Computed values

Calculations on ZrHfSi₂ in Pmc2₁, orthorhombic with PBE yield an E_form of -0.9 eV atom⁻¹.